First-principles data

HSE run on NaLi2RhH6 [P-3m1] finished: theoretical band gap = 3.92 eV
HSE run on BiLaGeO5 [Pbca] finished: theoretical band gap = 4.84 eV
HSE run on PbLiNaBr4 [Imma] finished: theoretical band gap = 4.02 eV
HSE run on TlMnS2O8 [P-1] finished: theoretical band gap = 2.77 eV
HSE run on ZnIn2O4 [Pnma] finished: theoretical band gap = 2.29 eV
r²SCAN run on Pu2TlO6 [P-31m] finished: theoretical band gap = 0.17 eV
r²SCAN run on InCuPt14 [Amm2] finished: theoretical band gap = 0.00 eV
HSE run on Zn2CuF6 [P21/c] finished: theoretical band gap = 4.71 eV
HSE run on Sc3YLa4Se8 [R-3m] finished: theoretical band gap = 0.00 eV
HSE run on TiNa2GeS5 [Cmc21] finished: theoretical band gap = 2.14 eV
r²SCAN run on InAg2AsS4 [P1] finished: theoretical band gap = 0.92 eV
HSE run on KLi4AlO4 [P21/c] finished: theoretical band gap = 5.86 eV
HSE run on Pt2Ni5 [C2/m] finished: theoretical band gap = 0.00 eV
r²SCAN run on Li5PuO5 [C2/m] finished: theoretical band gap = 1.29 eV
HSE run on Ag2Cu2TeO6 [C2/m] finished: theoretical band gap = 2.29 eV
r2SCAN+rVV10 run on C7H6BFO2 [P-1] finished: theoretical band gap = 4.23 eV